harmonic transition-state theory on rev-vdW-DF2 predicts that the reaction RuO(dmpd)* → Ru(dmpd)* + O* on Ru(0001) (dmpd: 2,4-dimethylpentadienyl) (remark: this method missed its lab check on barriers; the barrier may be far too high, as the path may not begin at the reactant's lowest pose) has a log10 of the forward rate constant in s⁻¹ at 200 °C of 8.6, a log10 of the forward rate constant in s⁻¹ at 300 °C of 9.3, a log10 of the forward rate constant in s⁻¹ at 400 °C of 9.8 and a log10 of the reverse rate constant in s⁻¹ at 300 °C, per site at unit coverages of 7.5. harmonic transition-state theory on optB88-vdW//rev-vdW-DF2 predicts that the reaction Mo(CH2CHCH2)Cp(CO)2* + H* → Mo(CH2CHCH2)(CO)2* + CpH* on Mo(110) (remark: the same calculation in rev-vdW-DF2 missed its lab check on barriers; only an estimate, as no saddle converged) has a log10 of the forward rate constant in s⁻¹ at 200 °C, per site at unit coverages of -16.0, a log10 of the forward rate constant in s⁻¹ at 300 °C, per site at unit coverages of -10.7, a log10 of the forward rate constant in s⁻¹ at 400 °C, per site at unit coverages of -7.0 and a log10 of the reverse rate constant in s⁻¹ at 300 °C, per site at unit coverages of -8.8.